- rock-salt LiF (100)/kesterite Cu2ZnSnS4 (001) heterointerface, fit 2: r2SCAN+rVV10 with HSE06 band edges valence band offset ΔEv (positive if lower in Cu2ZnSnS4) -4.66 eV, conduction band offset ΔEc (positive if lower in Cu2ZnSnS4) 5.86 eV
- hexagonal MoS2 (0001)/trigonal ZrSe2 (0001) heterointerface: r2SCAN+rVV10 with HSE06 band edges valence band offset ΔEv (positive if lower in ZrSe2) 0.0144 eV, conduction band offset ΔEc (positive if lower in ZrSe2) 0.615 eV
- tetragonal Bi2OS2 (001)/hexagonal MoSe2 (0001) heterointerface: r2SCAN+rVV10 with HSE06 band edges valence band offset ΔEv (positive if lower in MoSe2) -0.136 eV, conduction band offset ΔEc (positive if lower in MoSe2) -0.598 eV
- α-NdB3O6 (10-1)/cubic Si (110) heterointerface, fit 3: r2SCAN+rVV10 with HSE06 band edges (remark: 4f levels left out) valence band offset ΔEv (positive if lower in Si) -4.22 eV, conduction band offset ΔEc (positive if lower in Si) 2.12 eV
- cubic GaSb (110)/rhombohedral CuInO2 (01-12) heterointerface: r2SCAN+rVV10 with HSE06 band edges valence band offset ΔEv (positive if lower in CuInO2) 1.46 eV, conduction band offset ΔEc (positive if lower in CuInO2) 0.390 eV
- orthorhombic K2Se3 (100)/cubic CdSe (110) heterointerface: r2SCAN+rVV10 with HSE06 band edges valence band offset ΔEv (positive if lower in CdSe) -0.109 eV, conduction band offset ΔEc (positive if lower in CdSe) -0.0156 eV
- I4/mmm SrO2(001) on C2/c BiVO4(010): r2SCAN+rVV10 with HSE06 band edges valence band offset ΔEv (positive if lower in BiVO4) 1.16 eV, conduction band offset ΔEc (positive if lower in BiVO4) 2.73 eV
- tetragonal InGaSb2 (100) [zincblende (110)]/tetragonal InGaP2 (112) [zincblende (110)] heterointerface: r2SCAN+rVV10 with HSE06 band edges valence band offset ΔEv (positive if lower in InGaP2) 0.402 eV, conduction band offset ΔEc (positive if lower in InGaP2) -1.27 eV